With DFT-PBEsol, we obtain for a neutral Se-site vacancy (VSe) in In4Sb3Se (I-42m) (simulation box of 32 atoms) a DOS near E_F (about ±0.4 eV) of 0.170 states/eV per atom.
Calculations on a substitutional Al impurity at the Si site (AlSi) in Cu2MnSiS4 (I-42m) (substituted fraction x = 1/5) with DFT (LDA) yield a total magnetic moment per cell of 24 μB and a largest local magnetic moment (spin contribution) of 4.572 μB.
Calculations on a (110)-oriented InHBr surface (C2/m) (t_film = 12.7 Å) with hybrid DFT (HSE06) (remark: doubtful: the cells may differ in a second way, such as a distortion that only some of them made, so their differences needn't come from the stated change) yield a valence band maximum below the vacuum level of 5.87 eV.
Calculations on a substitutional Cs impurity at the Ba site (CsBa) in Ba2Pd4CuSn3 (P-4m2) (substituted fraction x = 1/8) with rev-vdW-DF2 yield a DOS near E_F (about ±0.4 eV) of 0.569 states/eV per atom.
With DFT (r2SCAN), we obtain for a substitutional Pb impurity at the Sn site (PbSn) in TiPt6Sn (P4/mmm) (substituted fraction x = 1/4) a unit cell dimension a of 3.974 angstrom, a lattice parameter c of 8.009 angstrom, an average bond length at the dopant site (12 nearest neighbors) of 2.900 angstrom and a ΔV/V (per-atom volumes) of 0.722 %.
With DFT (LDA), we obtain for a neutral Te vacancy in a sheet of Ga2TeSe (32-atom cell, from the pure elements) (remark: doubtful: it includes the strain energy of another functional's geometry) a defect formation enthalpy ΔH_f of 2.40 eV.
Calculations on the (110) surface of V3Cr2Ru (P4/mmm) (8.2 Å film) with HISS yield a calculated electronic band gap of 0.00 eV.
With HSE12, we obtain for WCr (Pm-3m) a DOS near E_F (about ±0.2 eV) of 0.193 states/eV per atom and a ⟨v_F⟩ of 6.889 10⁵ m/s.
Calculations on a neutral Mo-site vacancy (VMo) (site 1 of 2) in Ta3Mo2 (P4/mmm) (simulation box of 40 atoms) with DFT (r2SCAN) yield a mean outward displacement of first-shell atoms from the defect site of -0.018 angstrom and a maximum host-atom displacement of 0.029 angstrom.
With DFT (r2SCAN), we obtain for neutral antisite Ag on the Ga sublattice (AgGa) (9-fold site) in Ag6InGa8 (R-3) (simulation box of 30 atoms) a mean outward displacement of first-shell atoms from the defect site of 0.011 angstrom and a maximum host-atom displacement of 0.244 angstrom.
Calculations on a film, in (101) orientation, of Ti2Pd (thickness ≈ 12 Å, Hf substituted for the outermost Ti) with hybrid DFT (HSE06) yield a DOS near E_F (about ±0.2 eV) of 0.636 states/eV per atom.
With DFT-PBEsol, we obtain for a (010)-oriented FeIr5 surface (Cm) (t_film = 8.1 Å) a net magnetization of 0.44 μB per atom.
Calculations on a neutral Li-site vacancy (VLi) (site 1 of 2) in Li2AgInCl6 (R3) (simulation box of 30 atoms) with DFT-PBEsol yield a calculated max. energy gap near E_F of 2.072 eV and a calculated ε(lowest unoccupied) − ε(highest occupied) of 0.000 eV.
With DFT (r2SCAN), we obtain for a (100)-oriented SrMgZnGe2 surface (I-4m2) (t_film = 10.9 Å) a γ_surf of 0.94 J/m2.
Calculations on neutral antisite Nb on the Rh sublattice (NbRh) in Nb6FeRh (Pm-3) (simulation box of 32 atoms) with r2SCAN+rVV10 yield a DOS near E_F (about ±0.4 eV) of 0.798 states/eV per atom.
Calculations on YRuSi (P4/nmm) with r2SCAN+SOC (remark: doubtful: it includes the strain energy of another functional's geometry) yield a ΔE_f of -0.90 eV atom⁻¹.